{"formula": "Al(acac) adsorbed on Ru(10-11)", "case": "acac: acetylacetonate", "xc": "RPBE//rev-vdW-DF2", "remark": "the same calculation in rev-vdW-DF2 missed its lab check", "reaction energy to form it from solid aluminum and gaseous CH4, H2O and H2 [eV]": 4.26}
{"formula": "bare Si(100), with buckled dimers (p(2×2))", "case": "one impact of a neutral 25 eV Cl atom, incident along the normal, aimed at a point 0.1 Å from the highest Si atom, on a line that passes 0.10 Å from Si at the top and 1.82 Å from Si 1.4 Å below the top, slab at 0 K", "xc": "RPBE on r2SCAN geometries", "remark": "not checked against measurements; one trajectory, not a mean", "lasting energy change (of the relaxed slab holding the Cl and whatever left it, at rest, over the untouched slab and the free projectile) [eV]": 3.19}
{"formula": "amorphous InGaZnO4 cooled from the melt at 3 K/ps", "case": "O atom (bonded to 2 Ga and 1 Zn; 2.48 Å from the defect) at an O vacancy holding one H (charge -1; as H on metal; the missing O was bonded to 3 Ga; nearest metals Ga at 1.9 Å, Ga at 2.4 Å, Ga at 2.5 Å, Ga at 2.7 Å and Zn at 3.4 Å)", "xc": "r2SCAN", "remark": "such values missed their lab check; a learned potential made the glass; it may ionize in a larger cell; metals trap two of the electrons, and in HSE06 such forms are almost never as stable as charge +1", "C_Q(¹⁷O) [MHz]": 5.41, "EFG asymmetry parameter η": 0.89}
{"formula": "amorphous InGaZnO_x (In/Ga/Zn molar ratio 5/1/6)", "case": "In atom (bonded to 6 O; 2.66 Å from the defect) at interstitial H (charge +1; as a hydroxyl; nearest metals Zn at 2.2 Å, Zn at 2.5 Å, In at 2.6 Å, In at 2.7 Å and Ga at 2.9 Å)", "xc": "LAK on r2SCAN geometries", "remark": "such values missed their lab check, which had only other elements; a learned potential made the glass", "¹¹⁵In C_Q [MHz]": 144}
{"formula": "cubic CaF2", "case": "arsenic-on-fluorine substitution, in the growth that favours it most, with chemical potentials relative to the elements of -0.06 eV for As and -5.12 eV for F", "xc": "r2SCAN with HSE06 band edges", "remark": "a lower state may be missing; an unsure finite-size correction; not checked against measurements", "E_f(q = +6, E_F = E_VBM) [eV]": -11.07, "E_f(q = +5, E_F = E_VBM) [eV]": -11.12}
{"formula": "single-silanol-terminated (101) surface of α-cristobalite SiO2 with a hydroxyl density of 4.9 nm⁻²", "case": "etch step (*O)3SiCl + Cl2(g) → (*O)2SiCl2 + *OCl (Cl2 breaking the Si-O back bond), 1.63 nm² cell", "xc": "HSE06-D3(BJ)//r2SCAN+rVV10 with a CCSD(T) cluster correction", "remark": "r2SCAN+rVV10 missed its lab check on barriers; a lower path may exist", "reaction barrier measured from the adsorbed initial state [eV]": 3.53, "transition-state energy relative to the separated reactants [eV]": 3.18, "ΔE‡_rev [eV]": 0.95, "largest energy rise from any state to a later one on the reaction profile (overall barrier) [eV]": 3.53}
{"formula": "amorphous InGaZnO_x (In/Ga/Zn molar ratio 4/2/3)", "case": "O atom (neighbours Zn at 2.04 Å (which has 3 O), Zn at 2.08 Å (4 O), In at 2.19 Å (6 O), In at 2.22 Å (6 O); 2.57 Å from the defect) at an O vacancy holding one H (charge -1; as H on metal; the missing O was bonded to 2 In and 2 Zn; nearest metals Zn at 1.8 Å, Zn at 1.9 Å, In at 2.1 Å, In at 2.5 Å and Zn at 3.6 Å)", "xc": "LAK ΔSCF on r2SCAN geometries", "remark": "not checked against measurements; a learned potential made the glass; it may ionize in a larger cell; metals trap two of the electrons, and in HSE06 such forms are almost never as stable as charge +1; without the cell's charged background, about 0.2 eV higher per unit of positive charge", "ΔBE(O 1s) relative to the O mean in the defect-free film [eV]": -0.53}
{"formula": "2H-MoSe2", "case": "ruthenium-on-molybdenum substitution", "xc": "DD-RSH-CAM", "ZPL of the conduction-band-to-defect transition (initial charge state +1) [eV]": 0.92, "structural relaxation energy after a defect of charge +1 captures an electron [eV]": 0.18, "avg. phonon energy (e⁻ capture at q = +1) [meV]": 20, "lower-bound estimate of the Huang–Rhys parameter S for electron trapping in charge state +1": 9.0, "classical NMP barrier (e⁻ capture, initial charge state +1) [eV]": 0.76, "emission maximum assuming radiative electron capture by a center of charge +1 [eV]": 0.74}